Simulation summary

ωB97M-V//ωB97X-D3(BJ) run on gas-phase reaction NiCl2 + HN(CH3)2 → Ni(N(CH3)2)Cl + HCl (remark: this method missed its lab check on activation energies; the saddle lies below the separated products) finished: activation enthalpy at 298 K relative to the separated reactants on the triplet surface = 51.1 kJ mol⁻¹
harmonic transition-state theory on RPBE//rev-vdW-DF2 run on the reaction Al(N(CH3)2)3I* → Al(N(CH3)2)2I* + N(CH3)2* on Al/Cu-terminated η2-CuAl(001) (axes b < c < a) (remark: DFT didn't follow the whole path) finished: log10 of the forward rate coefficient in s⁻¹ at 200 °C = 6.7, log10 of the forward rate coefficient in s⁻¹ at 300 °C = 7.8, log10 of the forward rate coefficient in s⁻¹ at 400 °C = 8.7, lg(k_rev/s⁻¹) at 300 °C, site-normalised, unit coverages = 1.9
GGA-PBEsol run on β-Si3N4(0001) surface terminated with 6.0 NH2 and 6.0 NH per nm², band of the free N-H stretch of hydrogen-bonded NH2 bonded to Hf and Si (the lower in wavenumber of 2 such; one mode per cell) at the reacting site before the step N-H* + N-Hf(NH2)3* → (N)2Hf(NH2)2* + NH3 (earlier: HfCl4 binds at N-H and loses Cl as HCl, then NH3 replaces the grafted group's Cl with NH2, releasing HCl (three times)), A_cell = 1.5 nm² (remark: not checked against measurements; rough, from few k-points) finished: infrared band strength per cell, summed over the two in-plane axes = 11 km/mol
ωB97X-D3(BJ) run on product complex for the gas-phase ligand-exchange reaction WO2Cl2 + GeH4 → WH(O)2Cl + GeH3Cl, spin multiplicity 1 finished: d(Ge–Cl) for the bond formed by the reaction = 2.20 Å, germanium-chlorine bond order from Mayer analysis for the bond that the reaction forms = 0.84
r²SCAN run on In-Ga-O in the amorphous phase (In:Ga at. ratio 2:1), O atom (bonded to 3 In and 1 Ga; 3.85 Å from the defect) at an O vacancy holding two H (charge +2; as one H on metal and a hydroxyl; the missing O was bonded to 1 In and 2 Ga; nearest metals Ga at 1.8 Å, Ga at 2.0 Å, In at 2.6 Å, In at 3.3 Å and In at 3.3 Å) (remark: not checked against measurements; a learned potential made the glass; includes a lasting rearrangement of the glass; without the cell's charged background, about 0.2 eV higher per unit of positive charge; with the core hole its sign may differ) finished: O 1s binding energy shift without final-state effects, relative to the O average in the defect-free film = 0.79 eV, initial-state O 1s core-level shift (CLS) from the same atom's binding energy in the pristine structure = -0.14 eV
HSE run on baddeleyite-type hafnium oxide, nearest-neighbor S_{O}–Sr_{Hf} pair, charge -1, spin 1/2, on the O site with 3 Hf at a mean 2.08 Å, about C1 symmetry, nucleus: Sr with 6 O at 2.27 to 2.47 Å and 1 S at 2.92 Å, part of the defect, 2.92 Å from the atom with the most spin (remark: this charge is never the stable one) finished: f-projected spin magnetization within the atom's PAW sphere = 0.002 electrons
LAK on r²SCAN geometries run on non-crystalline In–Ga–Zn oxide with [In]:[Ga]:[Zn] = 10:1:1, O atom (bonded to 2 In and 1 Ga; 3.05 Å from the defect) at an O vacancy (charge 0; the missing O was bonded to 2 Ga and 1 Zn; nearest metals Ga at 1.5 Å, Ga at 1.7 Å, Zn at 2.1 Å, Ga at 3.2 Å and In at 3.5 Å) (remark: such values missed their lab check; a learned potential made the glass; it may ionize in a larger cell) finished: C_Q (e²qQ/h) of ¹⁷O = 3.74 MHz
LAK on r²SCAN geometries run on amorphous In-Ga-Zn oxide (In:Ga:Zn = 4:1:1), O atom (bonded to 3 In; 3.15 Å from the defect) at an O vacancy (charge +2; the missing O was bonded to 4 In; nearest metals In at 2.2 Å, In at 2.5 Å, In at 2.5 Å, In at 2.6 Å and In at 3.1 Å) (remark: such values missed their lab check; a learned potential made the glass) finished: C_Q (e²qQ/h) of ¹⁷O = 4.01 MHz